Within r2SCAN, EuPd2S4O16 [C2/m, no. 12] is found to have a formation enthalpy of -1.44 eV/atom. MnPt3Ge [P-1] was studied in r2SCAN, where its plasma frequency equals 3.64 eV, its rms electron group velocity at E_F equals 5.37 ×10⁵ m/s, its ρ·λ equals 20.8 ×10⁻¹⁶ Ω m², its ω_p,min equals 2.95 eV, its largest principal plasma frequency equals 4.11 eV and its figure of merit ρλ along the optimal transport axis equals 16.5 ×10⁻¹⁶ Ω m².